| Formula | System | Functional | Remark | Result |
|---|---|---|---|---|
| amorphous multicomponent oxide with In, Ga and Zn cations in a mole ratio of 1:3:6 | Zn atom (neighbours O at 1.90, 1.91, 2.05 and 2.09 Å; nearest metal Zn at 2.88 Å; 2.42 Å from the defect) at interstitial H (charge +1; as a hydroxyl; nearest metals Zn at 2.3 Å, Zn at 2.4 Å, Zn at 2.8 Å, Zn at 2.9 Å and In at 2.9 Å) | LAK on r2SCAN geometries | such values missed their lab check; a learned potential made the glass | quadrupole coupling C_Q of ⁶⁷Zn -20.4 MHz; field-gradient asymmetry η 0.67 |
| Ga-Zn-O in the amorphous phase (Ga:Zn at. ratio 1:2) | Zn atom (bonded to 4 O; 3.67 Å from the defect) at an O vacancy (charge +2; the missing O was bonded to 1 Ga and 3 Zn; nearest metals Zn at 2.1 Å, Ga at 2.3 Å, Zn at 2.5 Å, Zn at 2.7 Å and Zn at 2.9 Å) | LAK on r2SCAN geometries | such values missed their lab check; a learned potential made the glass; includes a lasting rearrangement of the glass | quadrupole coupling C_Q of ⁶⁷Zn 48.3 MHz |
| amorphous In-Zn oxide (In:Zn = 1:2) | Zn atom (bonded to 4 O at 1.96 to 2.02 Å), defect-free, quenched sample 3 | r2SCAN with semicore states | such values missed their lab check; a learned potential made the glass; the sign means little, as η is near 1 | quadrupole coupling C_Q of ⁶⁷Zn -11.6 MHz |
| Ga-Zn-O in the amorphous phase (Ga:Zn at. ratio 1:5) | Zn atom (bonded to 4 O; to 5 O without the defect; 2.86 Å from the defect) at interstitial H (charge +1; as a hydroxyl; nearest metals Ga at 2.5 Å, Zn at 2.6 Å, Zn at 2.9 Å, Zn at 2.9 Å and Zn at 3.0 Å) | HSE06 on r2SCAN geometries | such values missed their lab check; a learned potential made the glass; the sign means little, as η is near 1 | quadrupole coupling C_Q of ⁶⁷Zn -30.6 MHz |
| Ga-Zn-O in the amorphous phase (Ga:Zn at. ratio 1:1) | Zn atom (bonded to 4 O; 3.43 Å from the defect) at an O vacancy holding one H (charge +1; as H on metal; the missing O was bonded to 2 Ga and 1 Zn; nearest metals Ga at 1.8 Å, Ga at 1.9 Å, Zn at 2.6 Å, Zn at 2.9 Å and Ga at 3.3 Å) | LAK on r2SCAN geometries | such values missed their lab check; a learned potential made the glass | quadrupole coupling C_Q of ⁶⁷Zn -29.7 MHz |
| amorphous multicomponent oxide with In, Ga and Zn cations in a mole ratio of 1:1:2 | Zn atom (bonded to 3 O and 1 H; to 4 O without the defect; 1.66 Å from the defect) at an O vacancy holding one H (charge -1; as H on metal; the missing O was bonded to 1 In, 1 Ga and 2 Zn; nearest metals In at 2.0 Å, Zn at 2.0 Å, Zn at 2.1 Å, Ga at 2.2 Å and Zn at 3.4 Å) | r2SCAN | such values missed their lab check; a learned potential made the glass; metals trap two of the electrons, and in HSE06 such forms are almost never as stable as charge +1 | quadrupole coupling C_Q of ⁶⁷Zn -20.0 MHz; field-gradient asymmetry η 0.88 |
| In-Zn-O in the amorphous phase (In:Zn at. ratio 1:5) | Zn atom (bonded to 4 O; 3.37 Å from the defect) at an O vacancy holding one H (charge -1; as H on metal; the missing O was bonded to 2 In and 2 Zn; nearest metals Zn at 1.8 Å, Zn at 2.0 Å, In at 2.3 Å, In at 2.7 Å and Zn at 3.4 Å) | r2SCAN | such values missed their lab check; a learned potential made the glass; it may ionize in a larger cell; metals trap two of the electrons, and in HSE06 such forms are almost never as stable as charge +1 | quadrupole coupling C_Q of ⁶⁷Zn 14.1 MHz; field-gradient asymmetry η 0.20 |
| amorphous In-Zn oxide (In:Zn = 1:3) | Zn atom (bonded to 5 O at 1.94 to 2.43 Å), defect-free, quenched sample 7 | LAK on r2SCAN geometries | such values missed their lab check; a learned potential made the glass | quadrupole coupling C_Q of ⁶⁷Zn 27.8 MHz |
| In-Zn-O in the amorphous phase (In:Zn at. ratio 1:1) | Zn atom (bonded to 4 O; 3.15 Å from the defect) at interstitial H (charge -1; as H on metal; nearest metals In at 1.8 Å, Zn at 2.6 Å, In at 3.1 Å, Zn at 3.1 Å and Zn at 3.1 Å) | HSE06 on r2SCAN geometries | such values missed their lab check; a learned potential made the glass; usually not the lowest form at this charge | quadrupole coupling C_Q of ⁶⁷Zn 22.6 MHz |